| crystal | symmetry | case | functional | remark | ΔE relative to the Cmc21 configuration [meV per atom] |
|---|---|---|---|---|---|
| AlTaO4 | P1 | Cm order with 62% unlike pairs | DFT-PBE | doubtful: it includes the strain energy of another functional's geometry | -60.51 |